Computed values

Si3Ge:C (P-4m2, [C] = 3.8×10²⁰ cm⁻³, 1.04% of Si sites), ordered alloy, periodic array of neutral dopants, site beside 4 Si, at the undoped r2SCAN lattice, a competing form, moved to the site beside 2 Si and 2 Ge, site symmetry mm2 by DFT (r2SCAN) (remark: not checked against measurements) → ΔE relative to the most stable form with -42m site symmetry 0.26 eV, avg. NN bond length at the C atom 2.070 Å, smallest first-neighbour distance around carbon 2.007 Å, largest distance from C to a nearest neighbor 2.133 Å, C offset from the regular lattice position 0.04 Å